## GaInMgTe₄ [No. 82]
HSE results
ΔHf: -0.62 eV atom⁻¹

## BiCoO₅As [No. 2]
r²SCAN+rVV10 results
ΔHf: -1.41 eV atom⁻¹